{"formula": "Hf₂AlC", "sg": "R3̄m", "xc": "r2SCAN+SOC", "ΔHf [eV atom⁻¹]": -0.76}
{"formula": "AgGeP", "sg": "R3m", "xc": "r2SCAN", "ΔHf [eV atom⁻¹]": 0.00}
{"formula": "YScCu₂Ga₂", "sg": "P3̄m1", "xc": "r2SCAN+D3(BJ)-ATM", "ΔHf [eV atom⁻¹]": -0.60}
{"formula": "Hf₂RhAu₃", "sg": "P4mm", "xc": "r2SCAN-L", "ΔHf [eV atom⁻¹]": -0.64}
{"formula": "Hf3NbAl2", "sg": "P-3m1", "xc": "r2SCAN", "ΔHf [eV atom⁻¹]": -0.33}
{"formula": "Ta2WMo", "sg": "Fm-3m", "xc": "HSE06", "ΔHf [eV atom⁻¹]": -0.15}
{"formula": "CuGa₄AlTe₈", "sg": "P4̄2m", "xc": "LDA", "ΔHf [eV atom⁻¹]": -0.29}
{"formula": "ScCdAu₄", "sg": "F4̄3m", "xc": "optB88-vdW", "remark": "doubtful: it includes the strain energy of another functional's geometry", "ΔHf [eV atom⁻¹]": -0.26}
{"formula": "InGa2Ge", "sg": "R-3m", "xc": "r2SCAN", "ΔHf [eV atom⁻¹]": 0.25}
{"formula": "Ag₂FeSnS₄", "sg": "Fmm2", "experimental value": "Ag2FeSnS4 (phase not stated): formation enthalpy -322.1 kJ/mol, or -0.4173 eV/atom (298 K, EMF)", "xc": "vdW-DF-C09", "remark": "doubtful: it includes the strain energy of another functional's geometry", "ΔHf [eV atom⁻¹]": -0.33}
{"formula": "CrPbS₂", "sg": "R3̄m", "xc": "r2SCAN", "ΔHf [eV atom⁻¹]": -0.82}
{"formula": "Al2AsPSe8", "sg": "C2", "xc": "HSE06+D3(BJ)", "ΔHf [eV atom⁻¹]": -0.40}